At the r²SCAN level, Cu2BeGeS4 (I-42m) (at 300 K) shows a cubic forces at classical thermal displacements percent of harmonic of 19, a four phonon percent of heat carrying phonons scattering of 12 and a tunnelling percent of conductivity of 2.